DFT results

compound; space group; case; theory; minimum optical phonon frequency ω_min at the Γ point (imaginary modes negative) [1/cm]
TaWO5; C2/c; -; SevenNet-0 (machine-learned potential); -249.9
cubic Mn2CoPb; F-43m, no. 216; -; PET-OMat-S (machine-learned potential); 135.6
C42H24N16S2; P-1; -; rVV10; 37.76
GeSi8C; R3m; -; DFT (PBEsol); 68.05
rhombohedral CS14; R-3m, no. 166; P = 1.5 GPa; rVV10; 37.25
tetragonal Ti4PdCu; P4/mmm, no. 123; -; DFT (PBEsol); 88.44
monoclinic C12H8AgN5O3; C2, no. 5; -; rVV10; 17.70
tetragonal Cu2ZnCl4; I-42m, no. 121; -; GFN1-xTB (tight binding); 69.16
tetragonal Pd5AuP; P4/mmm, no. 123; -; PET-MAD-S 1.6 (machine-learned potential); 67.98
MoCo4Pt; F-43m; -; MACE-MPA-0 (machine-learned potential); 40.88
C18H10F3NO6S4; P-1; at 3 GPa; rVV10; 32.13
Nb3Pt2; I4/mmm; -; PET-MAD-S 1.6 (machine-learned potential); 90.29